DFT results

With DFT (PBEsol), we obtain for AsPS4Sc6 [C2/m, No. 12] a DOS within ~0.4 eV of EF of 0.424 states/eV per atom.
With DFT (PBEsol), we obtain for LaSe4Y3 [Pm-3m, No. 221] a bulk modulus B of 84 GPa.
With rev-vdW-DF2, we obtain for AsGaSeSi [P3m1, No. 156] a lowest zone-center optical phonon frequency (negative if imaginary) of 61.73 1/cm.
With DFT (r2SCAN), we obtain for ClHNa2O [P21/m, No. 11] (remark: doubtful: two programs disagree under PBEsol) a length of lattice vector a of 5.838 Å and an angle between the a and c axes of the conventional cell of 102.2 deg.
Calculations on HfTe2 [P63mc, No. 186] (on the lattice of TiTe2) with rVV10 yield a lowest zone-center optical phonon frequency (negative if imaginary) of 24.13 1/cm.
Calculations on C3Mo3NbTa2 [P3m1, No. 156] with mBEEF (remark: doubtful: it includes the strain energy of another functional's geometry) yield a formation enthalpy of -0.33 eV per atom.
Calculations on CuAu4Sn [C2/m] with PET-OMAD-S (machine-learned potential) (remark: doubtful: the cell and its end members may not have kept one structure) yield a mixing energy relative to Cu5Sn and Au5Sn in the C2/m structure of -19.92 meV atom⁻¹.
Calculations on K6OPo2 [P-3m1, No. 164] with DFT (PBEsol) yield a lowest zone-center optical phonon frequency (negative if imaginary) of 43.32 1/cm.